Calculated properties

Crystal; Space group; Case; Theory; Theoretical VBM–CBM gap [eV]
Pb4S2SeTe; R3m; (11-20) surface, 8.8 Å film; r²SCAN0; 2.66
LiIn2; P-3m1; (0001) surface, 7.2 Å film; PBE+D3(BJ); 0.00